Relaxed structures from a DFT study of Co substituting for Al at the coincidence interface of NiAl(110) with Ta-terminated WC-type TaN(0001)

They can include metastable forms and reference structures, such as a clean host or a free molecule. Learned potentials proposed many of the starting structures, and made any amorphous part.

A slab (Al77CoN60Ni78Ta80, net moment 3 μB), relaxed in r2SCAN with the first 66 atoms held:
296
Lattice="-8.5906 8.0993 0 -5.7271 -12.149 0 0 0 34.22" pbc="T T F"
N -5.776 -12.077 13.678
N -7.926 -10.06 13.691
N -5.057 -9.253 13.666
N -7.192 -7.238 13.715
N -4.347 -6.405 13.658
N -9.377 -5.212 13.719
N -6.496 -4.389 13.7
N -3.619 -3.574 13.664
N -11.529 -3.186 13.681
N -8.662 -2.391 13.712
N -5.774 -1.571 13.706
N -2.891 -0.736 13.701
N -10.801 -0.348 13.687
N -7.946 0.446 13.712
N -5.075 1.257 13.721
N -10.095 2.502 13.665
N -7.24 3.281 13.685
N -4.354 4.089 13.689
N -9.35 5.323 13.689
N -6.504 6.116 13.692
Ta -6.258 -10.439 15.127
Ta -10.57 -6.49 15.116
Ta -4.807 -4.744 15.087
Ta -12.706 -4.4 15.136
Ta -1.972 -3.976 15.134
Ta -4.045 -1.955 15.143
Ta -12.017 -1.556 15.139
Ta -1.183 -1.141 15.142
Ta -11.3 1.288 15.13
Ta -8.502 2.066 15.136
Ta -8.389 -8.433 15.154
Ta -5.473 -7.631 15.151
Ta -7.681 -5.612 15.211
Ta -9.924 -3.611 15.167
Ta -6.971 -2.798 15.161
Ta -9.159 -0.771 15.153
Ta -6.274 0.002 15.209
Ta -3.388 0.92 15.209
Ta -5.632 2.887 15.154
Ta -7.689 4.861 15.161
Ni -6.776 -7.657 17.292
Ni -6.16 -3.87 17.343
Ni -3.618 -3.742 17.341
Ni -8.66 -3.427 17.311
Ni -9.226 4.608 17.335
Al -5 -9.488 17.447
Ni -9.249 -7.402 17.401
Al -4.876 -5.99 17.439
Ni -12.14 -3.371 17.392
Ni -11.786 0.283 17.415
Ni -0.622 0.339 17.368
Ni -8.971 0.642 17.386
Ni -6.026 4.74 17.429
Al -7.783 -9.829 17.483
Al -10.506 -5.218 17.467
Al -10.401 -1.681 17.462
Al -2.237 -1.731 17.526
Al -7.613 -1.33 17.498
Al -10.517 2.52 17.458
Al -7.501 2.811 17.491
Al -7.726 6.531 17.461
Al -5.051 -1.598 17.575
Ni -3.52 0.257 17.595
Ni -6.215 0.777 17.558
Al -4.656 2.576 17.6
Al -7.745 -5.571 17.841
Co -5.748 -12.123 4.68
Ta -6.265 -10.457 6.49
Ta -8.408 -8.444 6.509
Ta -5.544 -7.632 6.505
Ta -10.545 -6.429 6.51
Ta -7.688 -5.612 6.513
Ta -4.831 -4.805 6.503
Ta -12.674 -4.406 6.496
Ta -1.969 -4.003 6.501
Ta -9.829 -3.589 6.512
Ta -6.975 -2.778 6.507
Ta -4.118 -1.972 6.51
Ta -11.992 -1.573 6.494
Ta -1.266 -1.174 6.492
Ta -9.124 -0.755 6.504
Ta -6.255 0.057 6.509
Ta -3.388 0.863 6.5
Ta -11.269 1.264 6.498
Ta -8.401 2.079 6.503
Ta -5.546 2.885 6.507
Ta -7.692 4.923 6.491
N -5.782 -12.094 7.958
N -5.058 -9.25 7.972
N -7.215 -7.231 7.977
N -4.351 -6.423 7.969
N -9.358 -5.21 7.98
N -6.5 -4.398 7.977
N -3.636 -3.59 7.971
N -11.496 -3.179 7.978
N -8.643 -2.375 7.978
N -5.785 -1.564 7.979
N -2.932 -0.752 7.979
N -10.793 -0.353 7.963
N -7.928 0.459 7.973
N -5.065 1.268 7.972
N -2.216 2.084 7.978
N -10.076 2.482 7.967
N -7.213 3.296 7.965
N -4.35 4.103 7.979
N -9.358 5.308 7.971
N -6.491 6.117 7.977
Ta -6.261 -10.471 9.375
Ta -8.41 -8.448 9.386
Ta -5.546 -7.636 9.378
Ta -10.557 -6.425 9.385
Ta -7.694 -5.612 9.39
Ta -4.831 -4.8 9.376
Ta -12.704 -4.398 9.377
Ta -1.965 -3.991 9.373
Ta -9.84 -3.588 9.387
Ta -6.978 -2.776 9.387
Ta -4.115 -1.965 9.383
Ta -11.987 -1.562 9.375
Ta -1.249 -1.156 9.377
Ta -9.124 -0.754 9.382
Ta -6.262 0.057 9.388
Ta -3.4 0.868 9.386
Ta -11.272 1.272 9.372
Ta -8.409 2.08 9.378
Ta -5.546 2.889 9.384
Ta -7.692 4.914 9.376
N -5.781 -12.09 10.818
N -7.933 -10.068 10.83
N -5.067 -9.255 10.82
N -7.217 -7.228 10.836
N -4.351 -6.42 10.816
N -9.36 -5.211 10.838
N -6.505 -4.399 10.833
N -3.634 -3.581 10.82
N -11.509 -3.185 10.827
N -8.647 -2.375 10.835
N -5.784 -1.562 10.836
N -2.919 -0.748 10.831
N -10.793 -0.349 10.822
N -7.93 0.457 10.832
N -5.067 1.267 10.838
N -10.078 2.486 10.817
N -7.216 3.291 10.828
N -4.354 4.099 10.832
N -9.36 5.324 10.822
N -6.5 6.126 10.826
Ta -4.83 -4.795 12.25
Ta -6.259 -10.466 12.258
Ta -8.408 -8.447 12.274
Ta -5.544 -7.629 12.261
Ta -10.557 -6.43 12.268
Ta -7.694 -5.613 12.293
Ta -12.704 -4.401 12.26
Ta -1.963 -3.984 12.253
Ta -9.843 -3.593 12.277
Ta -6.981 -2.778 12.279
Ta -4.109 -1.957 12.271
Ta -11.988 -1.561 12.26
Ta -1.245 -1.15 12.265
Ta -9.127 -0.759 12.274
Ta -6.261 0.052 12.289
Ta -3.397 0.869 12.286
Ta -11.273 1.276 12.254
Ta -8.412 2.075 12.266
Ta -5.548 2.88 12.277
Ta -7.694 4.913 12.265
Ni -3.435 -5.668 19.424
Ni -11.998 -1.538 19.424
Ni -6.351 -9.675 19.492
Al -4.871 -7.682 19.481
Al -10.544 -7.567 19.538
Ni -11.957 -5.515 19.456
Al -13.468 -3.558 19.454
Al -4.856 -3.61 19.498
Al -2.025 -3.606 19.459
Al -10.527 -3.491 19.494
Ni -9.034 -1.5 19.508
Al -2.002 0.427 19.52
Al -10.503 0.481 19.457
Al -7.67 0.56 19.529
Ni -9.088 2.551 19.451
Al -7.676 4.61 19.461
Ni -9.183 6.549 19.46
Al -7.747 -7.632 19.557
Ni -6.205 -5.627 19.61
Al -7.647 -3.533 19.556
Ni -3.503 -1.571 19.59
Ni -6.282 -1.499 19.622
Al -4.855 0.506 19.601
Ni -3.378 2.486 19.603
Ni -6.214 2.577 19.569
Ni -9.204 -5.554 19.651
Al -4.84 -9.632 21.506
Ni -6.258 -7.59 21.539
Ni -12.027 -3.538 21.495
Ni -3.406 -3.527 21.519
Al -10.569 -1.54 21.508
Al -1.963 -1.536 21.545
Ni -11.977 0.472 21.476
Ni -9.139 0.491 21.53
Ni -0.538 0.488 21.535
Al -10.566 2.518 21.484
Al -7.72 2.53 21.535
Ni -9.14 4.544 21.464
Ni -6.283 4.524 21.526
Al -7.71 6.571 21.505
Al -7.682 -9.629 21.582
Ni -9.145 -7.584 21.585
Al -10.621 -5.568 21.587
Al -7.695 -5.578 21.577
Al -4.79 -5.591 21.555
Ni -9.147 -3.574 21.555
Ni -6.247 -3.572 21.573
Al -7.714 -1.535 21.585
Al -4.851 -1.523 21.605
Ni -6.286 0.514 21.599
Ni -3.388 0.486 21.597
Al -4.827 2.522 21.59
Al -4.815 -7.592 23.544
Al -1.957 -3.547 23.532
Al -10.58 0.49 23.535
Al -7.724 4.535 23.541
Ni -6.229 -9.614 23.589
Al -7.687 -7.596 23.57
Ni -12.044 -5.595 23.598
Ni -9.149 -5.584 23.592
Ni -6.247 -5.559 23.581
Ni -3.379 -5.555 23.559
Al -13.425 -3.553 23.576
Al -10.609 -3.564 23.571
Al -7.713 -3.557 23.569
Al -4.814 -3.543 23.574
Ni -12.011 -1.529 23.574
Ni -9.168 -1.548 23.572
Ni -6.278 -1.537 23.604
Ni -3.377 -1.508 23.591
Al -7.729 0.481 23.575
Al -4.836 0.498 23.589
Al -1.934 0.509 23.596
Ni -9.156 2.5 23.555
Ni -6.298 2.499 23.576
Ni -3.396 2.53 23.593
Al -4.862 4.538 23.573
Ni -9.111 6.579 23.587
Ni -6.237 -11.646 25.644
Al -7.694 -9.619 25.586
Al -4.83 -9.635 25.645
Ni -9.137 -7.602 25.57
Ni -6.246 -7.589 25.551
Al -10.579 -5.589 25.584
Al -7.697 -5.58 25.592
Al -4.819 -5.57 25.586
Ni -12.025 -3.556 25.636
Ni -9.148 -3.567 25.559
Ni -6.268 -3.552 25.565
Ni -3.378 -3.54 25.565
Al -10.571 -1.538 25.582
Al -7.719 -1.536 25.596
Al -4.834 -1.527 25.603
Al -1.965 -1.522 25.592
Ni -11.99 0.499 25.555
Ni -9.162 0.488 25.569
Ni -6.285 0.489 25.573
Ni -3.398 0.5 25.572
Al -10.565 2.523 25.588
Al -7.721 2.513 25.588
Al -4.848 2.518 25.594
Ni -9.137 4.54 25.552
Ni -6.295 4.527 25.557
Al -7.708 6.578 25.654
Ni -6.351 -9.596 27.502
Ni -11.914 -5.613 27.509
Ni -9.134 -5.585 27.5
Ni -6.258 -5.577 27.494
Ni -3.404 -5.58 27.506
Ni -11.909 -1.499 27.503
Ni -9.133 -1.532 27.51
Ni -6.278 -1.532 27.505
Ni -3.411 -1.528 27.513
Ni -9.138 2.518 27.507
Ni -6.285 2.517 27.5
Ni -3.411 2.522 27.502
Ni -9.222 6.541 27.513
Al -7.698 -7.596 27.685
Al -4.833 -7.607 27.672
Al -10.55 -3.558 27.681
Al -7.702 -3.56 27.682
Al -4.834 -3.554 27.679
Al -1.976 -3.561 27.697
Al -10.565 0.501 27.699
Al -7.71 0.494 27.687
Al -4.846 0.498 27.685
Al -1.991 0.5 27.685
Al -7.711 4.548 27.675
Al -4.844 4.534 27.687
